Calculated properties

When a surface Mo atom (bonded to 10 Mo, and to C of the adsorbate; level with the adsorbate-free surface's top heavy atom; one of 2 alike) beside reacted GaEt3 (split into C4H10Ga (on Mo) and C2H5 (on Mo)) on Mo(110) (clean surface) (areal coverage of 0.89 per square nanometer) is calculated with RPBE ΔSCF on r2SCAN+rVV10 geometries (remark: its lab check passed, but had no case like this; other products may be lower), the core-level Mo 3d5/2 binding energy (from the Fermi level, calibrated to one measured line) is 227.71 eV and the core-level Mo 3d5/2 binding-energy shift (relative to the substrate's own line) is -0.18 eV.